crystal  symmetry  system  theory  remark  volume per atom [A^3/atom]
O₂P  I4₁/amd  -  DFT-PBEsol  -  9.9
PtCu6Ga  P-6m2  -  DFT-r2SCAN  -  12.4
Rh4CuAl5  P4/mmm  -1.2% biaxial strain in the (001) plane  BLYP  -  13.8
IrMo₃PtTiW₂  Pm  -  DFT-r2SCAN  -  15.5
CdCu₂HfSe₄  Aem2  -  DFT-PBEsol  -  23.8
N₂TiV  C2/m  -0.75% uniaxial strain along [001]  WC  -  9.0
Ni₇Ta  P6̄m2  -  DFT-PBEsol  -  11.2
As₂La₂Pt  P6₃/mmc  -1.5% biaxial strain in the (0001) plane  DFT-PBEsol  -  24.3
CdGeLi₂  Fm3̄m  -  SevenNet-0 (machine-learned potential)  -  16.8
Al₅Co  P6̄2m  -  optB88-vdW  -  14.7
ordered SnS₀.₂₅Se₀.₇₅  C2/m  -0.8% uniaxial strain along [001]  PET-MAD-S 1.6 (machine-learned potential)  -  26.7
Fe4Ni3  I4/mmm  -3.6% uniaxial strain along [001]  PET-OMat-S (machine-learned potential)  -  11.2
O₁₀SnTaZr₃  R3m  -  DFT-r2SCAN  -  11.2
Re₇Ta₂  P3̄m1  -  MACE-MPA-0 (machine-learned potential)  -  15.5
GeLi₈O₈Sn  Amm2  -  MACE-MPA-0 (machine-learned potential)  -  10.6
Ag₂GaSbTe₄  C2  -  DFT-HSE06  -  34.1
BiI₆KMg  P312  +0.5% biaxial strain in the (0001) plane  DFT-HSE06  -  45.5
Ga₆Mo  Fm3̄m  -  DFT-PBEsol  doubtful  16.7
Mn₄Pt₃  R3  -  PET-OMat-S (machine-learned potential)  not the ground state  14.2
Ba2TlNbO6  R-3  +0.8% uniaxial strain along [0001]  DFT-r2SCAN  -  15.0
Cr₂HfMo₃N₆  P3m1  -  DFT-PBEsol  -  9.5
Cd₂Cu₄Ge₂SSeTe₆  Cm  +1.5% biaxial strain in the (001) plane  DFT-HSE06  -  27.4
LaS₂Tl  R3̄m  P2/m order with 50% unlike pairs  DFT-r2SCAN  -  29.4
YPd5Te  P4/mmm  -  MACE-MPA-0 (machine-learned potential)  -  18.7